First-principles data

formula & symmetry & case & theory & result \\
\hline
BaCu2SnS4 & P3121 & (0001) surface & r2SCAN+rVV10 & γ_surf 0.66 J m⁻² \\
Pd8Se & I4/mmm & - & r2SCAN+rVV10 & E_f -0.03 eV per atom \\
Zn4OS3 & No. 215 & - & HSE & magnetic moment per atom 0.00 μB per atom \\
Cs2SnF6 (cesium hexafluorostannate(IV)) & No. 164 & (0001) surface & r²SCAN & ionization energy 8.21 eV \\